Relaxed structures from a DFT study of interstitial Be at the 30° Shockley partial in Si (Fd-3m)

They can include metastable forms and reference structures, such as a clean host or a free molecule. Learned potentials proposed many of the starting structures, and made any amorphous part.

The defect in the perfect supercell (BeSi576), relaxed in r2SCAN:
577
Lattice="20.0042 -18.8602 0 20.0042 18.8602 0 0 0 15.3993" pbc="T T T"
Si 20.004 -16.503 0
Si 22.227 -15.717 0
Si 15.558 -13.36 0
Si 22.228 -13.359 -0.001
Si 17.781 -12.574 0
Si 24.451 -12.573 0
Si 11.113 -10.215 0
Si 17.781 -10.217 0
Si 24.451 -10.215 -0.001
Si 13.336 -9.429 0
Si 20.003 -9.431 0
Si 26.675 -9.429 0
Si 13.336 -7.072 0
Si 20 -7.073 0.001
Si 8.891 -6.286 0
Si 15.558 -6.287 0
Si 22.221 -6.287 0.001
Si 28.904 -6.278 0.007
Si 8.891 -3.929 0
Si 15.558 -3.929 0
Si 22.224 -3.93 -0.001
Si 35.569 -3.945 0.005
Si 31.113 -3.155 0.007
Si 4.446 -3.142 0
Si 11.113 -3.143 0
Si 17.781 -3.144 -0.001
Si 24.447 -3.143 -0.001
Si 4.446 -0.785 0
Si 11.114 -0.786 0
Si 17.782 -0.787 0
Si 24.449 -0.785 -0.001
Si 37.785 -0.789 0
Si -0.001 -0.001 0
Si 6.668 0.001 0
Si 13.336 0 0
Si 20.004 0 0
Si 26.671 0.003 -0.001
Si 33.34 -0.003 0
Si 6.669 2.358 0
Si 13.337 2.357 0.001
Si 20.005 2.357 0.001
Si 26.672 2.36 0
Si 33.34 2.356 -0.001
Si 8.892 3.145 0
Si 15.56 3.142 0.002
Si 22.227 3.144 0
Si 28.893 3.149 0.002
Si 35.562 3.142 0
Si 8.893 5.502 0
Si 15.561 5.498 0.004
Si 22.227 5.501 0.001
Si 28.894 5.505 0.001
Si 11.117 6.287 0.003
Si 17.782 6.287 0.003
Si 24.45 6.288 0.001
Si 31.117 6.288 0
Si 11.13 8.644 0.005
Si 17.782 8.644 0.004
Si 24.45 8.645 0.001
Si 13.353 9.427 0.028
Si 20.005 9.43 0.003
Si 26.672 9.431 0
Si 13.356 11.773 0.025
Si 20.008 11.787 0.005
Si 26.673 11.789 0
Si 15.567 12.558 0.029
Si 22.229 12.574 0.002
Si 22.227 14.931 0.001
Si 17.782 15.714 0.003
Si 18.893 -15.717 1.925
Si 18.893 -13.36 1.924
Si 25.562 -13.359 1.924
Si 14.447 -12.574 1.924
Si 21.116 -12.574 1.924
Si 14.447 -10.216 1.924
Si 21.116 -10.216 1.924
Si 27.787 -10.215 1.924
Si 10.002 -9.429 1.925
Si 16.669 -9.43 1.924
Si 23.339 -9.43 1.923
Si 10.002 -7.072 1.925
Si 16.668 -7.073 1.925
Si 23.34 -7.073 1.922
Si 30.022 -7.07 1.928
Si 12.224 -6.286 1.925
Si 18.89 -6.287 1.925
Si 25.565 -6.287 1.92
Si 32.25 -6.302 1.935
Si 5.557 -3.928 1.925
Si 12.224 -3.929 1.925
Si 18.891 -3.93 1.925
Si 25.56 -3.93 1.923
Si 32.232 -3.945 1.928
Si 7.78 -3.143 1.925
Si 14.447 -3.143 1.925
Si 21.114 -3.143 1.924
Si 27.781 -3.142 1.925
Si 34.451 -3.147 1.922
Si 1.112 -0.786 1.925
Si 7.78 -0.785 1.925
Si 14.447 -0.786 1.925
Si 21.115 -0.786 1.925
Si 27.783 -0.784 1.923
Si 34.452 -0.789 1.924
Si 3.334 0.001 1.925
Si 10.002 0 1.925
Si 16.671 -0.002 1.925
Si 23.337 0.001 1.924
Si 30.008 -0.004 1.92
Si 36.674 -0.001 1.925
Si 3.335 2.358 1.925
Si 10.003 2.357 1.925
Si 16.672 2.355 1.926
Si 23.338 2.358 1.925
Si 30.007 2.356 1.922
Si 36.674 2.356 1.924
Si 5.558 3.144 1.925
Si 12.226 3.142 1.926
Si 18.893 3.143 1.926
Si 25.56 3.145 1.925
Si 32.229 3.143 1.924
Si 12.228 5.498 1.927
Si 18.894 5.5 1.927
Si 25.561 5.503 1.926
Si 32.229 5.5 1.924
Si 7.781 6.287 1.925
Si 14.454 6.276 1.935
Si 21.116 6.287 1.926
Si 27.782 6.29 1.926
Si 14.457 8.628 1.94
Si 21.117 8.644 1.927
Si 27.783 8.647 1.926
Si 10.005 9.432 1.922
Si 16.676 9.427 1.934
Si 23.339 9.431 1.926
Si 16.689 11.784 1.94
Si 23.341 11.788 1.926
Si 18.906 12.572 1.935
Si 25.563 12.575 1.925
Si 18.896 14.929 1.927
Si 21.117 15.717 1.926
Si 20.005 -16.503 3.85
Si 22.227 -15.717 3.85
Si 15.559 -13.36 3.849
Si 22.227 -13.359 3.849
Si 17.781 -12.574 3.849
Si 24.45 -12.573 3.849
Si 11.113 -10.215 3.849
Si 17.781 -10.216 3.849
Si 24.45 -10.216 3.849
Si 13.336 -9.43 3.849
Si 20.004 -9.43 3.849
Si 26.673 -9.43 3.848
Si 13.335 -7.072 3.849
Si 20.004 -7.073 3.848
Si 26.674 -7.073 3.846
Si 15.556 -6.287 3.849
Si 22.227 -6.287 3.846
Si 28.898 -6.287 3.845
Si 8.891 -3.929 3.85
Si 15.558 -3.929 3.85
Si 22.226 -3.929 3.848
Si 28.896 -3.93 3.847
Si 35.565 -3.932 3.848
Si 11.113 -3.143 3.85
Si 17.78 -3.144 3.849
Si 24.448 -3.143 3.847
Si 31.119 -3.145 3.845
Si 4.446 -0.785 3.85
Si 11.113 -0.786 3.85
Si 24.449 -0.786 3.848
Si 31.118 -0.787 3.846
Si 37.786 -0.787 3.85
Si 0 0 3.85
Si 6.668 0.001 3.85
Si 20.003 0 3.85
Si 26.671 0.001 3.847
Si 33.34 -0.001 3.848
Si 6.669 2.358 3.85
Si 26.672 2.359 3.849
Si 33.34 2.357 3.849
Si 8.891 3.144 3.85
Si 28.895 3.144 3.847
Si 35.563 3.143 3.849
Si 8.892 5.501 3.85
Si 28.894 5.502 3.848
Si 31.117 6.287 3.849
Si 11.117 8.644 3.848
Si 8.891 -6.286 3.85
Si 4.447 -3.143 3.85
Si 17.781 -0.786 3.85
Si 13.336 -0.001 3.85
Si 13.338 2.355 3.851
Si 20.004 2.358 3.851
Si 15.562 3.136 3.853
Si 22.226 3.144 3.85
Si 15.565 5.49 3.856
Si 22.227 5.501 3.851
Si 11.115 6.286 3.85
Si 17.785 6.283 3.854
Si 24.449 6.288 3.85
Si 17.787 8.64 3.856
Si 24.45 8.646 3.851
Si 13.341 9.426 3.857
Si 20.009 9.429 3.854
Si 26.672 9.433 3.85
Si 13.341 11.784 3.858
Si 20.017 11.786 3.856
Si 26.672 11.79 3.851
Si 15.565 12.571 3.857
Si 22.235 12.574 3.854
Si 22.229 14.931 3.851
Si 17.782 15.716 3.85
Si 18.893 -15.717 5.774
Si 18.893 -13.36 5.774
Si 25.561 -13.359 5.774
Si 14.447 -12.573 5.774
Si 21.115 -12.574 5.774
Si 14.447 -10.216 5.774
Si 21.115 -10.216 5.773
Si 27.784 -10.216 5.774
Si 10.002 -9.429 5.775
Si 16.67 -9.43 5.774
Si 23.337 -9.43 5.773
Si 10.002 -7.072 5.775
Si 16.668 -7.073 5.773
Si 23.335 -7.073 5.771
Si 30.009 -7.074 5.769
Si 12.225 -6.286 5.775
Si 18.89 -6.287 5.771
Si 25.558 -6.286 5.769
Si 32.231 -6.288 5.769
Si 5.557 -3.928 5.776
Si 12.224 -3.929 5.775
Si 18.891 -3.93 5.774
Si 25.559 -3.929 5.772
Si 32.231 -3.931 5.769
Si 7.78 -3.143 5.775
Si 14.447 -3.144 5.775
Si 21.113 -3.143 5.772
Si 27.782 -3.142 5.77
Si 34.453 -3.144 5.772
Si 1.112 -0.786 5.775
Si 7.78 -0.786 5.775
Si 14.448 -0.787 5.775
Si 21.115 -0.786 5.774
Si 27.783 -0.784 5.772
Si 34.452 -0.786 5.774
Si 3.334 0 5.775
Si 10.002 0 5.775
Si 16.671 -0.002 5.777
Si 23.337 0.001 5.773
Si 30.005 0.003 5.769
Si 36.674 0 5.774
Si 3.334 2.358 5.774
Si 10.003 2.357 5.775
Si 16.672 2.354 5.779
Si 23.338 2.358 5.774
Si 30.006 2.361 5.772
Si 36.675 2.357 5.774
Si 5.557 3.144 5.774
Si 12.226 3.142 5.775
Si 18.894 3.142 5.777
Si 25.56 3.146 5.773
Si 32.229 3.145 5.773
Si 12.227 5.499 5.775
Si 18.895 5.499 5.779
Si 25.561 5.503 5.774
Si 32.229 5.502 5.774
Si 7.78 6.287 5.774
Si 14.451 6.279 5.777
Si 21.117 6.286 5.778
Si 27.782 6.29 5.772
Si 14.452 8.635 5.778
Si 21.118 8.644 5.779
Si 27.783 8.647 5.774
Si 10.003 9.429 5.772
Si 16.673 9.428 5.778
Si 23.34 9.431 5.777
Si 16.681 11.786 5.778
Si 23.342 11.788 5.779
Si 18.901 12.573 5.777
Si 25.563 12.575 5.777
Si 18.895 14.93 5.775
Si 21.117 15.717 5.775
Si 20.004 -16.503 7.699
Si 22.227 -15.717 7.699
Si 15.559 -13.359 7.699
Si 22.227 -13.36 7.699
Si 17.781 -12.574 7.699
Si 24.449 -12.574 7.699
Si 11.114 -10.215 7.699
Si 17.781 -10.216 7.699
Si 24.447 -10.217 7.698
Si 13.336 -9.429 7.699
Si 20.003 -9.431 7.698
Si 26.67 -9.431 7.697
Si 13.336 -7.072 7.699
Si 19.998 -7.073 7.696
Si 26.665 -7.073 7.695
Si 8.892 -6.286 7.701
Si 15.559 -6.287 7.699
Si 22.218 -6.287 7.693
Si 28.886 -6.287 7.686
Si 8.891 -3.929 7.7
Si 15.558 -3.93 7.7
Si 22.223 -3.929 7.697
Si 28.893 -3.928 7.695
Si 35.566 -3.931 7.695
Si 4.446 -3.143 7.7
Si 11.114 -3.143 7.7
Si 17.781 -3.145 7.7
Si 24.445 -3.142 7.695
Si 31.116 -3.135 7.686
Si 4.445 -0.786 7.7
Si 11.114 -0.785 7.7
Si 17.782 -0.788 7.701
Si 24.448 -0.785 7.697
Si 31.116 -0.778 7.695
Si 37.786 -0.786 7.699
Si 0 0 7.7
Si 6.668 0 7.7
Si 13.336 0 7.7
Si 20.004 -0.001 7.7
Si 26.67 0.004 7.695
Si 33.34 0.003 7.697
Si 6.668 2.357 7.7
Si 13.337 2.357 7.7
Si 20.005 2.357 7.701
Si 26.671 2.361 7.697
Si 33.34 2.36 7.698
Si 8.891 3.143 7.7
Si 15.559 3.143 7.703
Si 22.227 3.143 7.7
Si 35.563 3.144 7.699
Si 28.892 3.152 7.693
Si 8.891 5.501 7.699
Si 15.559 5.501 7.705
Si 22.228 5.501 7.702
Si 28.893 5.507 7.696
Si 11.115 6.285 7.699
Si 17.782 6.287 7.703
Si 24.45 6.288 7.7
Si 31.118 6.288 7.699
Si 11.116 8.642 7.695
Si 17.782 8.644 7.705
Si 24.451 8.645 7.702
Si 13.341 9.42 7.699
Si 20.005 9.43 7.703
Si 26.673 9.431 7.7
Si 13.357 11.773 7.665
Si 20.004 11.787 7.705
Si 26.674 11.788 7.702
Si 15.57 12.572 7.699
Si 22.227 12.573 7.703
Si 22.227 14.931 7.701
Si 17.784 15.716 7.699
Si 18.893 -15.716 9.624
Si 18.893 -13.359 9.624
Si 25.559 -13.361 9.624
Si 14.448 -12.572 9.624
Si 21.115 -12.574 9.624
Si 14.447 -10.215 9.624
Si 21.115 -10.217 9.624
Si 27.778 -10.218 9.623
Si 10.003 -9.429 9.625
Si 16.67 -9.43 9.624
Si 23.337 -9.431 9.623
Si 10.003 -7.072 9.625
Si 16.67 -7.073 9.624
Si 23.326 -7.073 9.617
Si 29.996 -7.08 9.606
Si 12.225 -6.286 9.625
Si 18.892 -6.287 9.624
Si 25.543 -6.286 9.612
Si 32.246 -6.298 9.595
Si 5.557 -3.929 9.625
Si 12.225 -3.929 9.625
Si 18.892 -3.93 9.624
Si 25.553 -3.929 9.62
Si 32.231 -3.917 9.607
Si 7.78 -3.143 9.625
Si 14.447 -3.143 9.624
Si 21.114 -3.144 9.623
Si 27.772 -3.135 9.614
Si 34.454 -3.136 9.615
Si 1.111 -0.786 9.625
Si 7.78 -0.785 9.625
Si 14.448 -0.786 9.625
Si 21.115 -0.786 9.624
Si 27.781 -0.778 9.62
Si 34.451 -0.78 9.623
Si 3.333 0 9.625
Si 10.002 0.001 9.625
Si 16.67 -0.001 9.625
Si 23.338 0 9.623
Si 29.999 0.018 9.612
Si 36.675 0.002 9.624
Si 3.333 2.357 9.624
Si 10.003 2.358 9.625
Si 16.671 2.357 9.627
Si 23.338 2.358 9.625
Si 30.003 2.37 9.617
Si 36.675 2.359 9.624
Si 5.556 3.142 9.624
Si 12.226 3.143 9.625
Si 18.893 3.143 9.626
Si 25.561 3.145 9.623
Si 32.229 3.145 9.623
Si 12.226 5.501 9.625
Si 18.893 5.501 9.628
Si 25.561 5.502 9.625
Si 32.229 5.502 9.624
Si 7.778 6.285 9.624
Si 14.447 6.29 9.631
Si 21.116 6.287 9.626
Si 27.784 6.288 9.624
Si 21.116 8.644 9.628
Si 27.784 8.645 9.625
Si 14.447 8.651 9.634
Si 9.996 9.425 9.615
Si 16.67 9.43 9.631
Si 23.339 9.431 9.626
Si 16.664 11.787 9.634
Si 23.339 11.788 9.627
Si 18.889 12.573 9.631
Si 25.562 12.574 9.626
Si 18.893 14.93 9.625
Si 21.116 15.716 9.626
Si 20.003 -16.504 11.549
Si 22.226 -15.719 11.55
Si 15.561 -13.356 11.549
Si 22.224 -13.362 11.549
Si 17.783 -12.572 11.549
Si 24.446 -12.578 11.549
Si 11.114 -10.215 11.549
Si 17.782 -10.215 11.549
Si 24.445 -10.222 11.549
Si 13.336 -9.43 11.549
Si 20.004 -9.43 11.549
Si 26.665 -9.438 11.549
Si 13.336 -7.072 11.549
Si 20.003 -7.073 11.549
Si 26.623 -7.086 11.541
Si 8.891 -6.286 11.55
Si 15.558 -6.287 11.549
Si 22.225 -6.287 11.549
Si 28.856 -6.299 11.546
Si 8.891 -3.929 11.55
Si 15.559 -3.929 11.549
Si 22.224 -3.929 11.548
Si 28.879 -3.917 11.541
Si 35.565 -3.924 11.542
Si 11.114 -3.143 11.549
Si 17.781 -3.144 11.549
Si 24.446 -3.143 11.547
Si 31.116 -3.101 11.545
Si 4.445 -0.785 11.55
Si 11.114 -0.785 11.55
Si 17.782 -0.787 11.55
Si 24.449 -0.785 11.548
Si 37.785 -0.786 11.55
Si 31.113 -0.734 11.541
Si -0.001 -0.001 11.55
Si 6.668 0 11.55
Si 13.336 0 11.55
Si 20.004 0 11.549
Si 26.671 0.003 11.547
Si 33.346 0.01 11.549
Si 6.668 2.358 11.549
Si 26.672 2.36 11.548
Si 33.345 2.364 11.549
Si 8.891 3.144 11.55
Si 22.227 3.144 11.55
Si 28.894 3.146 11.549
Si 35.566 3.148 11.549
Si 8.89 5.501 11.549
Si 28.895 5.503 11.55
Si 31.118 6.288 11.549
Si 11.109 8.641 11.542
Si 4.446 -3.143 11.55
Si 13.337 2.357 11.55
Si 20.005 2.357 11.55
Si 15.559 3.144 11.551
Si 15.559 5.501 11.554
Si 22.227 5.501 11.551
Si 11.114 6.283 11.55
Si 17.782 6.287 11.552
Si 24.45 6.288 11.55
Si 17.781 8.644 11.555
Si 24.45 8.645 11.551
Si 13.329 9.424 11.566
Si 20.004 9.43 11.553
Si 26.672 9.431 11.55
Si 13.347 11.781 11.585
Si 20.004 11.788 11.554
Si 26.673 11.789 11.55
Si 15.563 12.582 11.566
Si 22.227 12.574 11.552
Si 22.227 14.931 11.55
Si 17.784 15.717 11.55
Si 31.362 -5.676 11.976
Si 18.891 -15.719 13.475
Si 18.892 -13.361 13.474
Si 25.563 -13.357 13.474
Si 14.448 -12.573 13.474
Si 21.114 -12.575 13.474
Si 14.447 -10.215 13.474
Si 21.114 -10.217 13.474
Si 27.79 -10.208 13.475
Si 10.002 -9.429 13.474
Si 16.67 -9.43 13.474
Si 23.337 -9.431 13.474
Si 10.003 -7.072 13.474
Si 16.669 -7.073 13.474
Si 23.331 -7.073 13.477
Si 30.027 -7.08 13.497
Si 12.225 -6.286 13.474
Si 18.892 -6.287 13.474
Si 25.551 -6.287 13.477
Si 5.557 -3.929 13.475
Si 12.225 -3.929 13.474
Si 18.892 -3.93 13.474
Si 25.555 -3.93 13.472
Si 32.242 -3.947 13.496
Si 34.462 -3.156 13.475
Si 7.779 -3.143 13.475
Si 14.447 -3.143 13.474
Si 21.114 -3.143 13.474
Si 27.773 -3.136 13.47
Si 1.111 -0.786 13.475
Si 7.78 -0.785 13.474
Si 14.448 -0.786 13.475
Si 21.115 -0.786 13.474
Si 27.782 -0.78 13.472
Si 34.446 -0.794 13.475
Si 3.334 0.001 13.475
Si 10.002 0 13.475
Si 16.67 -0.001 13.475
Si 23.338 0 13.473
Si 30.003 0.01 13.478
Si 36.671 -0.005 13.475
Si 3.335 2.358 13.474
Si 10.003 2.358 13.475
Si 16.671 2.357 13.476
Si 23.338 2.358 13.474
Si 30.004 2.365 13.478
Si 36.673 2.355 13.474
Si 5.558 3.145 13.475
Si 12.225 3.143 13.475
Si 18.893 3.143 13.475
Si 25.56 3.145 13.474
Si 32.229 3.145 13.474
Si 12.226 5.501 13.477
Si 18.893 5.501 13.477
Si 25.561 5.502 13.475
Si 32.229 5.502 13.474
Si 7.783 6.292 13.475
Si 14.449 6.287 13.479
Si 21.116 6.287 13.476
Si 27.783 6.289 13.475
Si 14.445 8.644 13.492
Si 21.116 8.644 13.477
Si 27.784 8.646 13.475
Si 10.018 9.424 13.475
Si 16.668 9.432 13.478
Si 23.338 9.431 13.476
Si 16.67 11.79 13.493
Si 23.339 11.788 13.476
Si 18.893 12.573 13.48
Si 25.562 12.574 13.475
Si 18.893 14.93 13.477
Si 21.116 15.717 13.475
Be 32.344 -6.368 13.67
Si 26.681 -7.073 15.393
Si 28.887 -3.923 15.395
Si 31.121 -0.794 15.393
